Calculated properties

monoclinic CsH2N (No. 8); r2SCAN; shortest distance from Cs to its first shell of neighbours 2.980 Å; longest distance from Cs to its first shell of neighbours 3.528 Å